{"formula": "wurtzite CdSe", "sg": "P63mc", "xc": "r²SCAN", "remark": "doubtful", "lattice thermal conductivity across the c axis at 300 K [W/(m K)]": 8.018, "measured": "thermal conductivity = 6.2 W/(m K) (hexagonal, point group 6mm, single crystal, in the basal plane, 293 K)"}